Task: estimate the HISS result for substitutional Zn on the Y site (Zn_Y) in cubic Y2O3 (6-fold O-coordinated Y site, mean distance 2.28 Å, total magnetic moment 1 μB for q = -2 and 0 μB for q = -3) (remark: it has rearranged away from the named sites; one charge is never the lowest (negative U); the host also self-traps holes; such values missed their lab check).
Answer: PL band width W(0 K) for hole capture by the -3 state 0.53 eV

Q: What does r²SCAN on HSE06 geometries give for Hf on Zr's site next to Nb on Zr's site in monoclinic ZrO2 [P21/c] (charge -1, spin 1, about C1 symmetry, nucleus: Nb with 7 O at 2.11 to 2.28 Å, part of the defect and with the most spin) (remark: transition-metal guests' couplings missed their lab check; the orbital term is left out, and may be large; in a test radical the isotropic part was over 25% off the all-electron value)?
A: The anisotropic hyperfine constant b of ⁹³Nb (A∥ = a + 2b) is 22.5 MHz.

Task: estimate the DD-r²SCAN result for interstitial B in BN [F-43m] (net spin 0 μB at charge +1 and 1 μB at charge 0, in a metastable form at charge +1) (remark: such values missed their lab check).
Answer: E_em^vert (e⁻ capture, initial q = +1) 1.03 eV, vertical photoionisation energy for electron release from charge state 0 4.68 eV, E_em for hole capture at q = 0 (vertical, if radiative) 2.00 eV and E_opt (vertical), hole photoionization to the valence band from charge +1 5.65 eV

Task: estimate the TASK on r²SCAN+rVV10 geometries result for 2H-WS2 (P63/mmc) with a substitutional Cl_S density of 7.7×10²⁰ cm⁻³ (2.08% of the S sublattice) (3D bulk layered phase, charge-neutral ordered dopants, undoped r2SCAN+rVV10 cell, 3m dopant site, no spin-orbit) (remark: not checked against measurements; another form is close in energy, and other methods may prefer it; its carriers are neither clearly free nor bound).
Answer: energy of the conduction valley at 0.25 along K→H above the CBM, undoped host 0.022 eV

Task: estimate the r²SCAN+rVV10 result for the reaction H* → H(g) (desorption of a radical) at a surface N atom on H-precovered AlN(000-1) (0.75 ML H coverage, 1.00 nm² surface cell) (remark: not checked against measurements).
Answer: energy cost of desorption 4.73 eV

Q: What does r²SCAN+rVV10 give for cubic zinc-blende AlN with 8.33% of the cations substituted by B and 8.33% by Gd (σ = 0, single SQS configuration, Al40B4Gd4N48) (remark: not checked against measurements)?
A: The total energy relative to the wurtzite structure is 50.3 meV per formula unit.

Task: estimate the r²SCAN on r²SCAN+rVV10 geometries result for an N atom (bonded to 2 C and Si) of intact adsorbed SiH3(NiPr2) on clean anatase TiO2(101) surface (adsorption density 0.86 nm⁻²).
Answer: ground-state partial charge on N from Bader analysis -1.57 e, net Bader charge of the core-ionized nitrogen atom, core-hole charge included -1.34 e and adsorbate Bader electron gain in the core-hole state (overstates charge transfer) 0.09

Task: estimate the optB86b-vdW on r²SCAN geometries result for vacancy-mediated migration of Ta in cubic AuAl2 [Fm-3m, no. 225] (substitutional on the Al site, paired with V_Al) (remark: the same calculation in r2SCAN missed its lab check).
Answer: E_a for diffusion at constant c_v 1.05 eV

Q: What does r2SCAN give for Be_Os at the (0001) I2 stacking fault in hexagonal Os [P63/mmc, no. 194]?
A: The Bader charge on Be at the site closest to the fault plane is 1.52 e, the d_NN(Be), site closest to fault plane is 2.688 Å, the beryllium Bader net charge away from the fault (bulk-like site) is 1.57 e, the shortest bond length of Be in the bulk-like region away from the fault is 2.663 Å and the ΔV_rel at a site remote from the fault plane is -2.8 Å³.

Q: What does r²SCAN+rVV10 give for the etch step *HfF + HF(g) → *HfF-F + H (on 1 O), where F is shared with Hf (HF splitting its H-F bond; once the site has reacted with 1 HF) on m-HfO2(001), clean surface (in-plane supercell area: 1.06 nm2) (remark: the surface is metastable, as it has a lower form)?
A: The bond length of the newly formed Hf–F bond in the product state is 2.13 Å.

Q: What does DD-PBE0 on HSE06 geometries give for Co on Sn's site in rutile SnO2 [P42/mnm] (charge 0, spin 1/2, about D2h symmetry)?
A: The spin population summed over all Co atoms is 1.15 electrons, the spin population summed over all O atoms is -0.15 electrons and the spin population summed over all Sn atoms is 0.01 electrons.

Q: What does PBEsol give for the band of the O-H stretch of weakly hydrogen-bonded OH bonded to Hf and two La (one mode per cell) at the reacting site after the step O-H* + O-HfCl3* → (O)2HfCl2* + HCl (earlier: HfCl4 binds at O-H and loses Cl as HCl) on hydroxylated hexagonal La2O3(0001) surface with 10.0 OH/nm² (slab model with a cell area of 1.2 nm²) (remark: not checked against measurements; one of several forms of this termination; the product may have lower forms; rough, from few k-points)?
A: The sum of the two in-plane components of the infrared intensity per cell is 1400 km/mol.